Simulation summary

According to r2SCAN, As2Ba2GeP2 (I212121) (temperature: 600, carriers: electrons, doping: 19) has an AMSET n-type PF_best/PF_worst at 600 K and the optimal doping for the best axis of 2.3, a peak n-type ZT at 600 K with an assumed lattice thermal conductivity of 0.54, a deformation potential Ξ of the conduction band of 2.0 eV, an ε∞ used in AMSET of 9.9, an AMSET input static dielectric constant ε0 of 18.6 and an effective polar optical phonon energy of 16 meV. According to r2SCAN, KSbSn (P63mc) (temperature: 600, carriers: electrons, doping: 19) has an AMSET n-type PF_best/PF_worst at 600 K and the optimal doping for the best axis of 2.3, a peak n-type ZT at 600 K with an assumed lattice thermal conductivity of 1.37, a deformation potential Ξ of the conduction band of 2.1 eV and an ε∞ used in AMSET of 9.8.